DFT results

1. W3Ni2Cl14 (P-1): r²SCAN+U+rVV10 energy relative to competing phases 41 meV atom⁻¹
2. CrSeBr (F-43m): r²SCAN+rVV10 cell volume per atom 24 Å^3/atom
3. TiZrPb2O6 (P4mm): DFT-r2SCAN density 7.82 g/cm3, energy relative to competing phases 21 meV atom⁻¹, E_coh per atom 5.93 eV per atom
4. Ru4Co3NaO12(3 1 0) slab (Im-3): DFT-r2SCAN γ_surf 1.6 J/m²
5. inverse spinel Fe3O4: DFT-HSE06 computed bandgap energy 0.8 eV
6. AlBO3 (C2/c): DFT-HSE06 computed bandgap energy 7.9 eV
7. Cs2Fe2HfO11P2 (P321): DFT-HSE06 net magnetization 0.0 μB/atom
8. Al9Fe2Ba (P6/mmm): DFT-r2SCAN shear modulus μ 49 GPa, Young's modulus (Y) 123 GPa
9. Sc2YGe (P2_1/c): DFT-r2SCAN (remark: the magnetic order is undecided) net magnetization 0.3 μB/atom
10. Bi2CoTe5 (C2/m): r²SCAN+rVV10 density 7.69 g/cm3, energy relative to competing phases 170 meV atom⁻¹, E_coh per atom 2.89 eV per atom, density of states at the Fermi level 0.30 per eV per atom
11. Pd2Ni (Immm), double counting: fixed, bands: pbesol, kelvin: 600: PBEsol+DMFT at 600 K with a fixed double counting, paramagnetic DMFT spectral gap in the paramagnetic state 0.0 eV, DFT+DMFT mass enhancement factor 1.90, DMFT Sommerfeld coefficient per mole of formula units 33.4 mJ/(mol K²), largest long-time local moment (z component, paramagnetic DMFT) 0.60 μB, largest instantaneous local magnetic moment along one axis from DMFT 1.07 μB
12. CdMgGe2As2P2 (C2), light: sun, lifetime: 1, gap: HSE06, bands: semilocal: a photovoltaic cell's simulation (drift-diffusion, with HSE06's gap and AMSET on r²SCAN's bands) solar cell efficiency 18.1 %, Voc (solar illumination) 1.01 V, short-circuit current per unit incident power under solar illumination 217 mA/W, FF under sunlight 82 %
13. Hf2NiO5 (P-1): r²SCAN+U cell volume per atom 11 Å^3/atom
14. Ni3Sr6NaO12 (R32): r²SCAN+U density 5.32 g/cm3, energy relative to competing phases 15 meV atom⁻¹, density of states at the Fermi level 0.37 per eV per atom
15. TcCd6O8 (Fm-3m): DFT-r2SCAN computed bandgap energy 0.0 eV
16. VSCl (Cc): r²SCAN+rVV10 formation enthalpy -1.4 eV per atom
17. W2TaGe (P4/mmm): DFT-r2SCAN net magnetization 0.0 μB/atom
18. Bi2Ba5O2 (P4/mmm): r²SCAN+rVV10 shear modulus μ 17 GPa, Young's modulus (Y) 46 GPa
19. TiU2C2 (C2/m): DFT-r2SCAN cell volume per atom 14 Å^3/atom
20. BaCl2F7 (P1): DFT-r2SCAN cell volume per atom 17 Å^3/atom
21. NaFe4N4 (P-3m1): DFT-r2SCAN cell volume per atom 11 Å^3/atom
22. KGe2N3 (Cmc2_1): DFT-r2SCAN shear modulus μ 88 GPa, Young's modulus (Y) 223 GPa
23. MoNa4Se5 (P-1): DFT-r2SCAN cell volume per atom 24 Å^3/atom
24. NiFeZr2 (Pmma): DFT-r2SCAN (remark: the magnetic order is undecided) maximum local moment m_max 2.44 μB, magnetization 0.26 T, Fermi-level spin polarization magnitude 13 %, energy change from FM to the most stable non-FM ordering 0.0 meV per magnetic atom